learned potential, on a structure that it relaxed and DFT didn't gives ZrMnAs(210) surface (Pnma) (slab: large) a carbon adsorption energy predicted by a machine-learning interatomic potential on a structure optimised by the potential rather than by DFT of 2.07 eV, a MLIP adsorption energy of CO at the MLIP-relaxed geometry, without DFT relaxation of -1.65 eV and a MLIP-predicted ΔE_C* − ΔE_CO* on a structure relaxed with the MLIP only of 3.72 eV.